Crystal; Symmetry; Theory; Remark; K0 [GPa]
FeInSi2; Cmcm, #63; SevenNet-0 (machine-learned potential); doubtful: it relaxed to a cell whose proportions differ from the given one's by over 8%; 106
SbInO3; Cm, #8; MACE-MPA-0 (machine-learned potential); -; 63